CuCsS in #63 / DFT-PBEsol / formation energy -0.77 eV/atom
GaAlS3 in R3c / DFT-PBEsol / formation energy -0.85 eV/atom